Computed values

[r²SCAN+rVV10] Cr0.133Pb0.867Te [Fm-3m], random substitutional alloy: mean sizes of spin moments in atomic spheres (Cr) = 3.79 μB
[DFT-r2SCAN] Cu2Zn0.25Fe0.75GeS4 [I-42m], random substitutional alloy: mean sizes of spin moments in atomic spheres (Fe) = 3.21 μB
[DFT-r2SCAN] Ti5Ge1.5Ga1.5 [P6_3/mcm], random substitutional alloy: mean sizes of spin moments in atomic spheres (Ti) = 0.17 μB
[DFT-r2SCAN] V0.062Zr0.938O2 [P2_1/c], random substitutional alloy: mean sizes of spin moments in atomic spheres (V) = 0.80 μB
[DFT-r2SCAN] LaCu0.625Al0.375O3 [R-3c], random alloy (remark: The cell didn't keep the structure that is given, since the atoms of one kind of site moved 0.09 Å together, so its values are those of a distorted form): mean sizes of spin moments in atomic spheres (Cu) = 0.81 μB, mean sizes of spin moments in atomic spheres (O) = 0.05 μB
[DFT-r2SCAN] Tc0.133Si0.867C [F-43m], random substitutional alloy: mean sizes of spin moments in atomic spheres (Tc) = 0.62 μB
[r²SCAN+U] In2V0.125Ti0.875O5 [Pnma], random alloy: mean sizes of spin moments in atomic spheres (V) = 0.74 μB
[r²SCAN+U] Y0.875Ca0.125VO3 [Pnma], random substitutional alloy: mean sizes of spin moments in atomic spheres (V) = 1.42 μB
[DFT-r2SCAN] HfAl1.5Mn0.5 [P6_3/mmc], random substitutional alloy: mean sizes of spin moments in atomic spheres (Hf) = 0.11 μB, mean sizes of spin moments in atomic spheres (Mn) = 3.16 μB
[DFT-r2SCAN] Zr0.5Fe0.5Pt3 [Pm-3m], random substitutional alloy: mean sizes of spin moments in atomic spheres (Fe) = 3.66 μB
[DFT-r2SCAN] RhIn0.75Mn0.25 [Pm-3m], random alloy: mean sizes of spin moments in atomic spheres (Rh) = 0.07 μB, mean sizes of spin moments in atomic spheres (Mn) = 4.12 μB
[r²SCAN+U] Zn0.75Fe0.25V2O4 [I41/a], random alloy: mean sizes of spin moments in atomic spheres (Fe) = 3.33 μB, mean sizes of spin moments in atomic spheres (V) = 1.50 μB
[r²SCAN+U] LuMn0.5V0.5O3 [Pnma], random substitutional alloy: mean sizes of spin moments in atomic spheres (Mn) = 3.48 μB, mean sizes of spin moments in atomic spheres (V) = 1.42 μB
[DFT-r2SCAN] Zr6Fe0.25Pt0.75Sb2 [P-62m], random alloy: mean sizes of spin moments in atomic spheres (Fe) = 0.45 μB
[r²SCAN+rVV10] Nb0.238Sn0.762Se2 [P-3m1], random substitutional alloy: mean sizes of spin moments in atomic spheres (Nb) = 0.14 μB
[r²SCAN+U] In0.5Fe0.5PO4 [Cmcm], random substitutional alloy: mean sizes of spin moments in atomic spheres (Fe) = 4.00 μB